Computed values

tetragonal ordered Mg0.25Zn0.75ZrRh (I4mm) | HSE06 | E_f -0.63 eV per atom
Cd5STe4 (I-4m2) | PET-OMAD-S (machine-learned potential) | E_f -0.41 eV per atom
monoclinic ScAgSe2 (P2/m) | r2SCAN | E_f -1.27 eV per atom
AgGa2Al5 (Fmmm) | r2SCAN | E_f 0.07 eV per atom